Calculated properties

gaseous SiHFCl⁺, singlet, cation of: chlorofluorosilyl radical
functional: ωB97X-D3(BJ)
Hirshfeld charge on the Si atom: 0.86 e
Hirshfeld charge on the H atom: 0.06 e
Hirshfeld charge on the F atom: -0.09 e
Hirshfeld charge on the Cl atom: 0.16 e

gaseous SiMe3(NEt2)⁺, doublet, cation of: (diethylamino)trimethylsilane
functional: ωB97X-D3(BJ)
Hirshfeld charge on the Si atom: 0.46 e
Hirshfeld charge on each methyl ligand: -0.01 e
Hirshfeld charge on the diethylamido ligand: 0.57 e
Hirshfeld spin population on the Si atom: 0.03
lowest Hirshfeld spin population on one methyl ligand: 0.00
highest Hirshfeld spin population on one methyl ligand: 0.03

gaseous SiI(OMe)3⁻, doublet, anion of: iodotrimethoxysilane
functional: ωB97X-D3(BJ)
remark: the ion is at best metastable
Hirshfeld charge on the Si atom: 0.33 e
Hirshfeld charge on the I atom: -0.52 e
least positive Hirshfeld charge on one methoxo ligand: -0.28 e
most positive Hirshfeld charge on one methoxo ligand: -0.26 e
Hirshfeld spin population on the Si atom: 0.55
Hirshfeld spin population on the I atom: 0.27

gaseous HNSi⁺, doublet, cation of: iminosilylene
functional: ωB97X-D3(BJ)
Hirshfeld charge on the Si atom: 0.86 e
Hirshfeld charge on the NH group: 0.14 e
Hirshfeld spin population on the Si atom: 0.15
Hirshfeld spin population on the NH group: 0.85

gaseous SiMe(NH2)3, name: triamino(methyl)silane
functional: ωB97X-D3(BJ)
Hirshfeld charge on the Si atom: 0.45 e
Hirshfeld charge on the methyl ligand: -0.10 e
Hirshfeld charge on each amido ligand: -0.12 e

gaseous SiBrI2⁺, singlet, cation of: bromodiiodosilyl radical
functional: ωB97X-D3(BJ)
Hirshfeld charge on the Si atom: 0.38 e
Hirshfeld charge on the Br atom: 0.14 e
Hirshfeld charge on each I atom: 0.24 e

gaseous SiCl2(SMe)⁺, singlet, cation of: dichloro(methanethiolato)silicon
functional: ωB97X-D3(BJ)
Hirshfeld charge on the Si atom: 0.54 e
Hirshfeld charge on each Cl atom: 0.09 e
Hirshfeld charge on the methanethiolato ligand: 0.29 e

gaseous Si(OMe)3(OAc)⁺, doublet, cation of: (acetato)trimethoxysilane
functional: ωB97X-D3(BJ)
Hirshfeld charge on the Si atom: 0.63 e
least positive Hirshfeld charge on one methoxo ligand: -0.03 e
most positive Hirshfeld charge on one methoxo ligand: 0.12 e
Hirshfeld charge on the acetato ligand: 0.30 e
Hirshfeld spin population on the Si atom: 0.01
lowest Hirshfeld spin population on one methoxo ligand: 0.01

gaseous SiBr2I2, name: dibromodiiodosilane
functional: ωB97X-D3(BJ)
Hirshfeld charge on the Si atom: 0.20 e
Hirshfeld charge on each Br atom: -0.07 e
Hirshfeld charge on each I atom: -0.03 e

gaseous SiBr(OMe)2⁻, singlet, anion of: bromodimethoxosilicon
functional: ωB97X-D3(BJ)
Hirshfeld charge on the Si atom: 0.05 e
Hirshfeld charge on the Br atom: -0.43 e
Hirshfeld charge on each methoxo ligand: -0.31 e

gaseous SiOI, name: iodooxosilicon
functional: ωB97X-D3(BJ)
Hirshfeld charge on the Si atom: 0.41 e
Hirshfeld charge on the O atom: -0.41 e
Hirshfeld charge on the I atom: 0.01 e
Hirshfeld spin population on the Si atom: 0.53
Hirshfeld spin population on the O atom: 0.18
Hirshfeld spin population on the I atom: 0.28

gaseous Si(NH2)(NMe2)2⁺, singlet, cation of: amidobis(dimethylamido)silicon
functional: ωB97X-D3(BJ)
Hirshfeld charge on the Si atom: 0.65 e
Hirshfeld charge on the amido ligand: 0.06 e
Hirshfeld charge on each dimethylamido ligand: 0.14 e

gaseous SiHClI⁻, singlet, anion of: chloroiodosilyl radical
functional: ωB97X-D3(BJ)
Hirshfeld charge on the Si atom: -0.14 e
Hirshfeld charge on the H atom: -0.14 e
Hirshfeld charge on the Cl atom: -0.33 e
Hirshfeld charge on the I atom: -0.39 e

gaseous SiH2(OH2)⁺, doublet, cation of: aquadihydridosilicon
functional: ωB97X-D3(BJ)
Hirshfeld charge on the Si atom: 0.54 e
Hirshfeld charge on each lone H on the central Si: -0.01 e
Hirshfeld charge on the aqua ligand: 0.48 e
Hirshfeld spin population on the Si atom: 0.81
Hirshfeld spin population on each lone H on the central Si: 0.07
Hirshfeld spin population on the aqua ligand: 0.06

gaseous SiF3(NCO)⁺, doublet, cation of: trifluoro(isocyanato)silane
functional: ωB97X-D3(BJ)
Hirshfeld charge on the Si atom: 0.81 e
Hirshfeld charge on each F atom: -0.12 e
Hirshfeld charge on the isocyanato ligand: 0.53 e
Hirshfeld spin population on the Si atom: 0.03
Hirshfeld spin population on each F atom: 0.00
Hirshfeld spin population on the isocyanato ligand: 0.95

gaseous SiCl3(acac), name: (acetylacetonato)trichlorosilane
functional: ωB97X-D3(BJ)
Hirshfeld charge on the Si atom: 0.38 e
least positive Hirshfeld charge on one Cl atom: -0.22 e
most positive Hirshfeld charge on one Cl atom: -0.14 e
Hirshfeld charge on the acetylacetonato ligand: 0.14 e